First-principles data

r²SCAN run on strontium scandium arsenide SrSc3As3 [#129] (remark: the magnetic order is undecided) finished: largest atomic moment = 0.30 μB, magnetisation = 0.03 T, size of the spin polarisation at Fermi level = 34 %, lead of parallel spins over the best other order = 0.0 meV per magnetic atom
r²SCAN run on Co7AgLa3Sr3O21 [#146] finished: volume = 11.1 Å³ per atom
HSE06, with r2SCAN's spin-orbit correction run on gallium aluminum arsenide Ga6AlAs7 [#146], light: sun, lifetime: 1, gap: HSE06, bands: semilocal finished: theoretical band gap in the cell = 1.47 eV
r²SCAN run on lanthanum molybdenum oxide LaMoO3 [#62], (121) slab finished: ionization potential = 3.40 eV
r²SCAN run on Cs5Au5HgBi4 [P2/m] finished: density = 7.01 g/cm³, cohesive energy = 2.40 eV/atom
spin-polarised G₀W₀@HSE06 run on lead nickel oxide PbNiO3 [#148], start: HSE06 finished: margin from the conduction edge up to the lowest empty d level by G0W0 from HSE06 = 3.60 eV
r2SCAN+U run on nickel gallium oxide Ni2Ga2O5 [#8] finished: theoretical least direct gap = 2.74 eV
r²SCAN run on CuGePSe [R3m] finished: energy of formation = -0.20 eV per atom
r2SCAN+DMFT at 600 K run on santarosaite (CuB2O4), double counting: following, bands: r2scan, kelvin: 600 finished: magnetic ions' share of the states at the poorer edge of the gap by DMFT, taken as 0 if there is no gap or a wide band sets it = 44 %
r²SCAN run on yttrium silver oxide YAg2O4 [#15] finished: energy of formation = -1.50 eV per atom
r2SCAN+rVV10 run on lanthanum ruthenium fluoride LaRuF7 [#33] (remark: the magnetic order is undecided) finished: net moment = 0.22 μB per atom
r²SCAN run on calcium gadolinium oxide Ca2Gd2O5 [#12] finished: density = 6.15 g/cm³, energy above competing phases = 54 meV/atom, cohesive energy = 6.38 eV/atom
r2SCAN+DMFT at 600 K with a fixed double counting, paramagnetic run on titanium manganese hydride TiMnH [#129], double counting: fixed, bands: r2scan, kelvin: 600 finished: paramagnet's gap by DMFT = 0.0 eV, paramagnet's largest lasting local moment along one axis by DMFT = 1.76 μB, largest instantaneous local moment along one axis by DMFT = 2.65 μB
r2SCAN+rVV10 run on BiRuO4 [C2/c] finished: density = 8.52 g/cm³, cohesive energy = 4.70 eV/atom
r²SCAN run on Fe8ScTb2PrSi4C4 [#15] finished: spin polarisation of a current along its best direction = 26 %, largest altermagnetic splitting = 0.39 eV, mean altermagnetic splitting = 0.063 eV, lead of the best altermagnetic order over the best other = 42.5 meV per magnetic atom
r²SCAN run on TaRe2C2 [P-3m1] finished: density = 16.75 g/cm³, cohesive energy = 7.73 eV/atom, states at Fermi level = 0.45 per eV per atom